Simulation summary

Compound & System & Functional & Remark & IR intensity per cell with the field normal to the surface [km/mol] \\
\hline
α-cristobalite SiO2(101) with 4.9 single silanols per nm² & band of the bend of OH bonded to Si (mixed with the motion of the slab's own bonds; the lower in wavenumber of 2 such; one mode per cell) at the reacting site after the step O-SiMe3* + ZnEt2 → O-ZnEt* + SiMe3Et (earlier: SiMe3(NMe2) binds at O-H and loses NMe2 as HNMe2), 1.6 nm² cell & rev-vdW-DF2 & not checked against measurements; the product may have lower forms; less sure, as it couples to atoms that were held & 29 \\